Within r²SCAN, t-phase Hf0.5Zr0.5O2 (space group P42/nmc) with 6.25 cation% Sr and 12.5 cation% Ta (0 GPa, Hf13Zr13Ta4Sr2O64 quasirandom supercell, single configuration) (remark: the same calculation in r2SCAN+rVV10 missed its lab check; the tetragonal cell is distorted, and is tetragonal only on average) is found to have a tr(ε^S)/3 (static, relative) of 31.1, a lowest principal static κ at fixed strain of 26.9, an intermediate principal static κ at fixed strain of 31.6 and a highest principal static k value at fixed strain of 34.7.
Within r²SCAN+rVV10, t-phase ZrO2 (space group P42/nmc) with 3.12 cation% Ba and 3.12 cation% W (0 GPa, Zr30BaWO64 quasirandom supercell, single configuration) (remark: this method missed its lab check; functionals disagree widely) is found to have a tr(ε^S)/3 (static, relative) of 49.6, a lowest principal static κ at fixed strain of 20.6, an intermediate principal static κ at fixed strain of 56.9 and a highest principal static k value at fixed strain of 71.2.
Within LDA, In-substituted perovskite SrZrO3 (1 In_Zr + 1 H_i per 8 f.u.) (0 K clamped monodomain response, lowest-energy atomic arrangement found, zero-stress geometry in P1, axes apc ≤ bpc ≤ cpc) (remark: the same calculation in r2SCAN+rVV10 missed its lab check) is found to have an average static dielectric constant of 29.4, an εs along a of 25.8, a total (electronic + ionic) dielectric constant along b of 27.5 and a static permittivity parallel to the c axis of 34.8.
Ruddlesden-Popper Sr5Ti4O13 with 1 Pb for Sr in 2 formula units (stress-free, space group P1, the ideal Ruddlesden-Popper cell's axes a ≤ b, single domain at 0 K and fixed strain) was studied in r²SCAN+rVV10 with PBEsol's Born charges and ε∞ (remark: this method missed its lab check; a very soft mode makes the permittivity uncertain along one axis; functionals disagree over twofold along one direction; the cell is polar, so this may be a frozen ferroelectric's response), where its average static dielectric constant equals 351, its εs along a equals 560, its total (electronic + ionic) dielectric constant along b equals 419 and its static permittivity parallel to the c axis equals 75.1.